DFT results

1. In4NP2Sb (No. 156): HSE06 hybrid DFT calculated VBM–CBM gap 0.00 eV